r²SCAN+rVV10 gives RbLaGeSe<sub>4</sub> [P2<sub>1</sub>, #4] a CBM effective mass of 0.90 m_e.
r2SCAN meta-GGA gives AlTa(PO<sub>4</sub>)<sub>2</sub>(SO<sub>4</sub>) [Cc, #9] a CBM effective mass of 4.20 m_e.
r²SCAN+rVV10 predicts that eriochalcite (CuCl<sub>2</sub>·2H<sub>2</sub>O) has a CBM effective mass of 36.00 m_e.
r²SCAN+U+rVV10 gives AgFe2Cl8 [C2/m] a CBM effective mass of 13.00 m_e.
r²SCAN+rVV10 predicts that In<sub>2</sub>S<sub>5</sub> [Cc, #9] has a CBM effective mass of 0.35 m_e.
r²SCAN+rVV10 predicts that Na2TlPuI6 [R3] has a CBM effective mass of 28.00 m_e.
r²SCAN+rVV10 predicts that Rb<sub>2</sub>MgNpS<sub>4</sub> [P2/m, #10] has a CBM effective mass of 7.30 m_e.
r2SCAN meta-GGA predicts that BaLaAuO<sub>3</sub> [Cmcm, #63] has a CBM effective mass of 1.00 m_e.
r2SCAN meta-GGA gives KNaSmTaO<sub>5</sub> [P4/nmm, #129] a CBM effective mass of 0.91 m_e.
r²SCAN+rVV10 predicts that RbAgInBr<sub>6</sub> [C2, #5] has a CBM effective mass of 8.00 m_e.
r²SCAN+U+rVV10 gives (NH4)2Fe3(P2O7)2·2H2O [P21/c] a CBM effective mass of 45.00 m_e.
r2SCAN meta-GGA predicts that Ba2PdPoO6 [Fm-3m] has a CBM effective mass of 0.27 m_e.
r²SCAN+U predicts that Ba3SrU2O9 [C2] has a CBM effective mass of 6.90 m_e.
r2SCAN meta-GGA predicts that ordered Ba<sub>0.75</sub>Sr<sub>0.25</sub>O [Cmmm, #65] has a CBM effective mass of 0.56 m_e.
r2SCAN meta-GGA predicts that Ca<sub>2</sub>AlRuO<sub>6</sub> [C2/m, #12] has a CBM effective mass of 11.00 m_e.
r²SCAN+rVV10 predicts that ZnIn<sub>2</sub>SeS<sub>3</sub> [P1, #1] has a CBM effective mass of 0.21 m_e.
r2SCAN meta-GGA gives OsSi<sub>4</sub>As<sub>4</sub> [P1, #1] a CBM effective mass of 0.45 m_e.
r²SCAN+U gives Ge2VO6 [C2/c] a CBM effective mass of 9.40 m_e.
r²SCAN+rVV10 gives TlLaTiO4 [P4/nmm] a CBM effective mass of 0.92 m_e.
r2SCAN meta-GGA gives Mg4B6O12S [I-43m] a CBM effective mass of 0.52 m_e.
r²SCAN+rVV10 predicts that Cs<sub>2</sub>HgO<sub>2</sub> [I4/mmm, #139] has a CBM effective mass of 0.94 m_e.
r2SCAN meta-GGA gives Li<sub>4</sub>BiSc<sub>3</sub>S<sub>8</sub> [R-3m, #166] a CBM effective mass of 0.85 m_e.
r2SCAN meta-GGA predicts that YCuOTe [P4/nmm, #129] has a CBM effective mass of 1.10 m_e.
r²SCAN+rVV10 predicts that K<sub>4</sub>ZnP<sub>2</sub>S<sub>8</sub> [P-1, #2] has a CBM effective mass of 1.20 m_e.